When adsorbed layer of P atoms on Cu(111) (surface cell area 0.9 nm²) is calculated with rev-vdW-DF2, the work function (15.5 per nm²) is 4.81 eV and the mean Bader charge per adsorbate (15.5 per nm²) is -0.09 e. When Co on Zn's site at the coherent twin boundary on (111) in ZnSe (F-43m) (a rotation twin, charge 0) is calculated with r2SCAN, the magnetic moment of Co (on the site nearest the fault plane) is 2.47 μB and the magnetic moment of Co (far from the fault) is 2.47 μB. We ran r2SCAN+rVV10 on dicobalt hexacarbonyl tert-butylacetylene adsorbed on α-cristobalite SiO2(101) with 4.9 single silanols per nm² (molecular adsorption, coverage 0.61 nm⁻²) and found that its deformation energy of the surface is 0.07 eV, its deformation energy of the adsorbate is 0.02 eV, its interaction energy of the deformed adsorbate and surface is -0.95 eV and its nonlocal dispersion term of the adsorption energy is -0.56 eV. We ran ωB97M-V//ωB97X-D3(BJ) on electron-impact dissociative attachment of ZrCl3(NCO) gas forming ZrCl2(NCO) and Cl⁻ (remark: not checked against measurements) and found that its thermochemical threshold energy at 0 K is 1.33 eV. When Ge–H bond oxidation in GeH(GeH3)F-H (Ge cluster model) by aqueous HO2⁻ (stepwise oxidation mechanism, 3 additional explicit waters, etchant concentration 1 mol/L) is calculated with ωB97M-V/SMD//B3LYP-D4 (remark: this method missed its lab check; probably too high, as this functional overestimates saddles with a long O-O bond; ωB97M-V's barriers for Ge and SiGe are far above those from measured etch rates), the Gibbs energy barrier at 25 °C (largest rise from the reactants or any minimum reached first) is 121.6 kJ/mol, the log10 of the Eyring rate per bond in s⁻¹ (25 °C, 1 mol/L of etchant) is -8.5 and the log10 of the second-order Eyring rate constant per bond in L mol⁻¹ s⁻¹ (25 °C, dilute limit) is -6.2. When an N atom (bonded to 2 C and Si, and to Ru of the surface) of intact adsorbed SiMe3(NMe2) on adsorbate-free Ru (0001) facet (surface coverage 0.99 nm⁻²) is calculated with r2SCAN on r2SCAN+rVV10 geometries, the Bader charge of N (ground state) is -1.41 e, the Bader charge of N (with the core hole, counting its charge) is -1.30 e and the adsorbate's gain of Bader electrons with the core hole (which overstates the charge transfer) is 0.45. We ran HSE06 on Mo on Al's site in InAl7N8 (Cm) (an ordered alloy, on the 4b site with 4 N neighbours at a mean 1.90 Å) and found that its emission width at 300 K (electron capture at charge +2) is 0.62 eV. We ran LDA on Si-alloyed polar Pca2₁ Hf0.5Zr0.5O2 with Si on 6.25% of cation sites (fully relaxed, single Hf15Zr15Si2O64 SQS) (remark: not checked against measurements) and found that its mean optical permittivity is 5.20. When the elementary step *TaF → *Ta + *F on the Si-terminated (10-12) surface of TaSi2 is calculated with harmonic transition-state theory on rev-vdW-DF2 (remark: this method missed its lab check on barriers), the log10 of the forward rate constant in s⁻¹ (200 °C) is -1.5, the log10 of the forward rate constant in s⁻¹ (300 °C) is 1.1, the log10 of the forward rate constant in s⁻¹ (400 °C) is 2.9 and the log10 of the backward rate constant in s⁻¹ (300 °C, per site at unit coverages) is 13.1. We ran rev-vdW-DF2//r2SCAN+rVV10 on the reaction SiHCl3(g) → SiHCl2* + Cl* (dissociative adsorption; SiHCl2 goes to the C atom and Cl to the Si atom) at two bonded surface atoms (bare Si and bare C) on otherwise H-covered (11-20) surface of 4H-SiC (1.07 nm² surface cell) (remark: r2SCAN+rVV10 missed its lab check on barriers) and found that its activation barrier (from the adsorbed state) is 0.08 eV, its transition-state energy (relative to the separated reactants) is -0.40 eV, its reverse barrier is 1.86 eV and its overall barrier (largest rise from any state to a later one) is 0.08 eV. When the gas-phase dissociative ionization e⁻ + AuMe(NH3) → Au(NH3)⁺ + CH3 + 2 e⁻ is calculated with CCSD(T)//ωB97X-D3(BJ) (remark: not checked against measurements), the thermochemical threshold energy at 0 K is 10.18 eV. When orthorhombic HfP2 (Pnma) (geometry optimized at the r²SCAN level, axis convention b < a < c) is calculated with LAK + Boltzmann transport with a constant relaxation time (remark: the same calculation in r2SCAN missed its lab check on Hall coefficients for a constant mean free path; the mean Hall coefficient's sign depends on the scattering that is assumed; so anisotropic that a polycrystal's value can lie far from the mean), the ordinary weak-field Hall coefficient at 295 K (negative if electron-like) (field along a) is 36.0 ×10⁻¹⁰ m³/C, the ordinary weak-field Hall coefficient at 295 K (negative if electron-like) (field along b) is -21.3 ×10⁻¹⁰ m³/C, the ordinary weak-field Hall coefficient at 295 K (negative if electron-like) (field along c) is 12.1 ×10⁻¹⁰ m³/C and the ordinary weak-field Hall coefficient at 295 K (negative if electron-like) (averaged over directions) is 8.94 ×10⁻¹⁰ m³/C. We ran ωB97M-V//ωB97X-D3(BJ) on dissociative electron capture by C2F3I in the gas phase giving CFI + CF2⁻ (parent molecule: trifluoroiodoethylene) (remark: not checked against measurements) and found that its thermochemical threshold energy at 0 K is 3.54 eV. When a C atom (in C2H6Al; bonded to 3 H and Al) of reacted AlHMe2 (split into C2H6Al (on Ru) and H (on Ru)) on clean (110)-oriented RuAl surface (surface coverage 1.00 nm⁻²) is calculated with r2SCAN on r2SCAN+rVV10 geometries (remark: other products may be lower), the Bader charge of C (ground state) is -0.70 e, the Bader charge of C (with the core hole, counting its charge) is -1.35 e and the adsorbate's gain of Bader electrons with the core hole (which overstates the charge transfer) is 0.61. When the gas-phase reaction PH2(hmds) → PH2 + hmds (hmds: bis(trimethylsilyl)amido) is calculated with a collision-limit estimate on CCSD(T)//PBE0-D3(BJ) (remark: not checked against measurements), the log10 of an upper bound on the high-pressure rate constant in s⁻¹ (200 °C) is -17.0, the log10 of an upper bound on the high-pressure rate constant in s⁻¹ (300 °C) is -10.6 and the log10 of an upper bound on the high-pressure rate constant in s⁻¹ (400 °C) is -6.2. We ran r2SCAN ΔSCF on r2SCAN+rVV10 geometries on a C atom (bonded to H, C and N, and to Ir of the surface) of intact adsorbed pyrrole on Ir(111) slab with a p(2×2) array of O adatoms in threefold fcc positions (¼ monolayer) (surface coverage 0.98 nm⁻²) (remark: not checked against measurements; a bond of the surface opens) and found that its core-level C 1s binding-energy shift (relative to C bonded to H, N and C in gaseous pyrrole, after adding the adsorbate-free surface's work function) is 0.03 eV, its initial-state part of the C 1s shift (relative to C bonded to H, N and C in gaseous pyrrole, after adding the adsorbate-free surface's work function) is 2.96 eV and its final-state (screening) part of the C 1s shift (relative to C bonded to H, N and C in gaseous pyrrole, after adding the adsorbate-free surface's work function) is -2.93 eV. We ran r2SCAN+rVV10 on antipolar orthorhombic (Pbca) ZrO2 with Ca on 9.38% of the cation sites and compensating vacancies on 4.69% of the O sites (stress-free, one quasi-random Zr29Ca3O61 cell) and found that its effective coordination number of Ca is 6.5, its mean bond length of Ca is 2.343 Å, its effective coordination number of Zr is 6.5, its mean bond length of Zr is 2.139 Å, its effective coordination number of O is 3.4 and its mean bond length of O is 2.149 Å. We ran HSE06 on the F adatom on freestanding monolayer buckled arsenene and found that its most stable charge with Fermi level in mid gap is 0.00 e, its highest stable charge is 1 e and its lowest stable charge is -1 e. When a (001)-oriented SrMoO3/P4mm-PbZr0.5Ti0.5O3/SrMoO3 heterostructure with SrO-terminated electrodes under short-circuit boundary conditions (17 cation planes thick, ending in (Zr,Ti)O2, ordered alloy, cubic perovskite SrMoO3 strained to fit the film, abrupt single-domain model, at the interface that the polarization points away from) is calculated with r2SCAN+rVV10 (remark: not checked against measurements), the areal density of contacts from the film's Zr to the electrode's O is 3.1 per nm², the shortest length of contacts from the film's Zr to the electrode's O is 2.26 Å, the mean length of contacts from the film's Zr to the electrode's O is 2.26 Å, the areal density of contacts from the film's Ti to the electrode's O is 3.1 per nm², the shortest length of contacts from the film's Ti to the electrode's O is 2.34 Å and the mean length of contacts from the film's Ti to the electrode's O is 2.34 Å. We ran HSE06 (relaxed in HSE06) + transition-state theory with r2SCAN prefactors on an O vacancy capturing one H in amorphous In-Ga-O (In:Ga = 3:1) (per-site values, averaged) (remark: a learned potential made the glass; not checked against measurements; in r2SCAN it would probably ionise first at some sites) and found that its log10 of the lowest-barrier hop's rate per second (charge +1, H moves among the metals, at 100 °C) is -8.6, its log10 of the lowest-barrier hop's rate per second (charge +1, H moves among the metals, at 250 °C) is -2.4 and its log10 of the lowest-barrier hop's rate per second (charge +1, H moves among the metals, at 400 °C) is 1.1. When Si substituted for Al at the (211) twin boundary of θ-phase CuAl2 (0.74 nm² per solute atom) is calculated with RPBE (remark: not checked against measurements), the Rice-Wang change in the work of separation per solute atom (negative if embrittling) (solute at its most stable site on either fracture surface) is -0.07 eV. We ran optB88-vdW on rev-vdW-DF2 geometries on an ordered monolayer of the thiol C6H6S (R-SH → RS* + ½ H2, R = phenyl) on Mo(110) (clean surface) (surface density 4.77 molecules per nm², 2 in each cell) (remark: this kind of calculation missed its lab check; such changes were mostly too negative; noisy by about 0.05 eV) and found that its change in work function on coating is -1.70 eV. When a vacuum-separated HfO2 (011) slab containing 8 cation planes and constructed from the non-centrosymmetric orthorhombic structure (space group Pca2_1) (polar axis [001], NH occupying surface O sites at a coverage of 3 per 37 Å² on each face) is calculated with r2SCAN on r2SCAN+rVV10 geometries (remark: not checked against measurements; includes the effect of the field from its faces' net charge; rough, as the bare film leaves this phase), the energy change from the bare film (per O replaced by NH, taking up NH3 and giving off H2O, negative if favorable) is 1.293 eV. We ran transition-state theory on HSE06-D3(BJ)//r2SCAN+rVV10 on SiCl4 adsorbed on clean Ge(100)-p(2×2) with buckled dimers (1.28 nm² periodic slab, gas held at 10 Pa) (remark: not checked against measurements) and found that its log10 of the equilibrium fractional coverage by the intact molecule, ignoring reactions (250 °C) is -6.3. We ran HSE06 on r2SCAN geometries on a Ga atom (bonded to 4 O; 3.94 Å from the defect) (the lower in coupling of 2 such) at interstitial H (charge +1; as a hydroxyl; nearest metals Zn at 2.7 Å, Zn at 2.7 Å, Zn at 2.7 Å, Zn at 3.5 Å and In at 3.8 Å) in low-density non-crystalline InGaZnO4 (mass density 5.24 g/cm³) (remark: such values missed their lab check; a learned potential made the glass) and found that its quadrupole coupling C_Q of ⁷¹Ga is -31.8 MHz. We ran rev-vdW-DF2 on the band of the in-plane vibration of H bonded to three W (mixed with the up-and-down vibration of H bonded to three W; the higher in wavenumber of 2 such; 2 modes per cell) at the reacting site after the step H2 → H* + H* (H2 dissociates at a bond to H) on bare (110)-oriented W (cell area 1.1 nm²) (remark: not checked against measurements; the product may have lower forms) and found that its infrared intensity (per cell, field normal to the surface) is 0.0 km/mol. When the elementary step BH2N(C(CH3)(NCH(CH3)2))(CH(CH3)2)* → BHN(C(CH3)(NCH(CH3)2))(CH(CH3)2)* + H* over Co(0001) is calculated with harmonic transition-state theory on r2SCAN+rVV10//rev-vdW-DF2 (remark: the same calculation in rev-vdW-DF2 missed its lab check on barriers; its magnetic state may differ from rev-vdW-DF2's), the log10 of the forward rate constant in s⁻¹ (200 °C) is 7.7, the log10 of the forward rate constant in s⁻¹ (300 °C) is 8.5, the log10 of the forward rate constant in s⁻¹ (400 °C) is 9.1, the log10 of the backward rate constant in s⁻¹ (300 °C, per site at unit coverages) is 7.7 and the log10 of the reaction probability per collision from the gas (300 °C) is 0.0. When the reaction O-H* + MoOF4 → O-MoF4(OH)* on amorphous MoO3 with 4.1 OH per nm² (a model of molybdenum's native oxide) (1.46 nm² cell) is calculated with rev-vdW-DF2//r2SCAN+rVV10 (remark: r2SCAN+rVV10 missed its lab check on barriers; from a constrained structure, not a true saddle; one patch of a glass that a learned potential made), the activation barrier (from the adsorbed state) is 0.88 eV and the transition-state energy (relative to the separated reactants) is 0.04 eV. We ran PBEsol on the tetragonal (P42/nmc) phase of ZrO2 doped with Pb on 3.12% of cation sites, with 1.56% of the O sites vacant for charge compensation (fully relaxed, single Zr31PbO63 SQS) (remark: not checked against measurements) and found that its shortest edge of the pseudocubic cell is 5.082 Å, its middle edge of the pseudocubic cell is 5.082 Å and its longest edge of the pseudocubic cell is 5.190 Å. We ran RPBE//rev-vdW-DF2 on a (102)-oriented orthorhombic NiSi surface (Pnma) (outer planes as cut: Ni/Si/Ni/Ni at depths of 0.0/0.1/0.6/1.3 Å, axes: 5.2 × 3.4 × 5.6 Å) (remark: not checked against measurements) and found that its work function is 4.26 eV. In experiments on NiSi (Pnma), the work function is 4.82 eV. We ran r2SCAN+rVV10 on the reaction SiH2CH3* + H* → SiH2* + CH4(g) (elimination from an adsorbed fragment; the group's CH3 leaves with the other site's H) at two bonded surface atoms (Ge-SiH2CH3 and Ge-H) on silicon (110) passivated with hydrogen except at the sites involved (1.25 nm² supercell) (remark: the path's product lies well above the lowest) and found that its zero-point correction to the reaction energy (to the separated products) is 0.01 eV. When homoepitaxial Rh cluster of 6 atoms on Rh(111) (before reaction with the surface) is calculated with PBEsol (remark: the same calculation in r2SCAN+rVV10 missed its lab check; its magnetic state differs between methods), the energy of the heaped or upright form less the flat-lying form is 1.16 eV.